{"formula": "triclinic Ge4SeS3", "sg": "P-1", "case": "N_S defect, atomically ordered alloy, substitution at the 2i Wyckoff site, 3 neighbouring Ge atoms, average site–Ge distance 2.44 Å", "xc": "DD-RSH-CAM", "remark": "this charge state isn't settled", "N–Ge nearest-neighbour bond length for charge +1 [Å]": 1.91, "nitrogen displacement from the lattice site in the +1 charge state [Å]": 0.55, "N–Ge nearest-neighbour bond length for charge -1 [Å]": 1.91, "nitrogen displacement from the lattice site in the -1 charge state [Å]": 0.41}